r2SCAN+rVV10 run on 180° domain wall on (100) in polar orthorhombic (Pca21) HfO2, tetragonal pattern, in-register polar layers, +1% biaxial strain perpendicular to the polar axis (remark: not checked against measurements) finished: DW energy = 249.4 mJ/m², coherent domain-wall motion barrier per step, with O kept in its cation tetrahedron = 121.5 mJ/m², critical field for rigid domain-wall motion at 0 K with oxygen remaining in its cation tetrahedron = 14 MV/cm, difference in polarization between the two sides of the wall, O staying in its cation tetrahedron = 101.3 μC/cm², dilatation normal to the domain wall = 4 pm
PBEsol (partly with r2SCAN force constants) + T-matrix and Boltzmann transport run on wurtzite ZnO (P63mc), Y on Zn's site, charge +1, no free-carrier scattering, 1e20 defects/cm³ (remark: the same calculation in r2SCAN missed its lab check on dopants that give free carriers; the defect's scattering is probably a little low) finished: average phonon-defect scattering rate at 1.5 THz due to force-constant changes only = 37 ns⁻¹, average phonon-defect scattering rate at 2 THz due to force-constant changes only = 49 ns⁻¹, average phonon-defect scattering rate at 3 THz due to force-constant changes only = 33 ns⁻¹, average phonon-defect scattering rate at 4 THz due to force-constant changes only = 16 ns⁻¹
scalar-relativistic r2SCAN run on single gas-phase pair of neutral Zr and Mo atoms, lowest-energy electronic solution found, interaction potential in units of the bare nucleus–nucleus Coulomb energy (remark: not checked against measurements) finished: screening function at an interatomic distance of 0.7 Å = 0.0238, screening function at an interatomic distance of 0.8 Å = 0.0167, screening function at an interatomic distance of 0.9 Å = 0.0114
ωB97M(2)//PBE0-D3(BJ) run on gas-phase reaction HCOOH → HCO + OH (remark: not checked against measurements) finished: heat of reaction, ΔH, at 298 K = 457.5 kJ mol⁻¹
rev-vdW-DF2 on r2SCAN+rVV10 geometries run on one Ne atom on unsupported pristine monolayer MoS2 in the 1H phase (remark: r2SCAN+rVV10 missed its lab check on the few such cases measured; partly strain, at r2SCAN+rVV10's lattice constant) finished: permeation transition-state energy relative to the gas phase = 8.06 eV, through-plane migration barrier (physisorbed state → TS) = 8.10 eV, energy needed to climb from the intrapore minimum to the highest point on the way through = 0.016 eV
HSE run on β-trisilicon tetranitride, V_{N}–H_{i} complex, q = -1, S = 1/2, 3-fold coordinated N site with a mean Si–N distance of 1.74 Å, approximate C1 symmetry (remark: this charge is never the stable one) finished: total net spin on hydrogen atoms = 0.09 electrons, total net spin on nitrogen atoms = 0.27 electrons, total net spin on silicon atoms = 0.65 electrons
PBEsol ΔSCF on r2SCAN+rVV10 geometries run on amorphous Al2O3 with a surface OH density of 7.2 nm⁻², Br atom (bonded to Ti; one of 2 alike) of intact adsorbed TiBr4, adsorbed at an areal density of 0.90/nm² (remark: not checked against measurements; one small patch, and a learned potential made the glass; the surface is metastable, as it has a lower form; partly dissociated, with a bond stretched by over 18%; a bond of the surface opens) finished: ΔEB(Br 3d5/2) relative to Ti-bonded Br in TiBr4 gas = -2.89 eV
ωB97M-V//ωB97X-D3(BJ) run on gas-phase dissociation LaEtCl2⁻ → LaCl2⁻ + C2H5 (remark: not checked against measurements) finished: dissociation energy at 0 K = 2.41 eV
r2SCAN on HSE06 geometries run on elemental silicon, Si_{i} center, charge +1, spin 1/2, about C3v symmetry, nucleus: Si with 5 Si at 2.35 to 2.52 Å, 2.52 Å from the atom with the most spin, mean of 3 alike (remark: this charge is never the stable one) finished: net spin within the atom's Voronoi cell = 0.032 electrons
r²SCAN run on amorphous InGaZnO4 with a low mass density of 5.53 g cm⁻³, O atom (bonded to 1 In, 1 Ga and 1 Zn; 3.67 Å from the defect) at interstitial H (charge -1; as H on metal; nearest metals Zn at 1.7 Å, In at 1.9 Å, Zn at 2.9 Å, In at 2.9 Å and In at 3.4 Å) (remark: not checked against measurements; a learned potential made the glass; usually not the lowest form at this charge; without the cell's charged background, about 0.2 eV higher per unit of positive charge; with the core hole its sign may differ) finished: O 1s BE shift (initial state only) vs. mean O BE of the defect-free film = 0.07 eV, O 1s binding energy shift in the initial-state approximation, relative to the same atom without the defect = 0.04 eV
optB88-vdW//rev-vdW-DF2 run on adsorbed Ta(HCl)(NH)Cl2 on ε-TaN(10-11) (N termination) (remark: the same calculation in rev-vdW-DF2 missed its lab check; some starts fell apart, so it may be short-lived) finished: formation energy relative to Ta(s), HCl(g), NH3(g) and H2(g) = -6.27 eV
r2SCAN+rVV10//rev-vdW-DF2 run on SiF adspecies on the Si termination of CoSi2(111) (remark: the same calculation in rev-vdW-DF2 missed its lab check) finished: formation energy relative to HF(g), SiH4(g) and H2(g) = -2.09 eV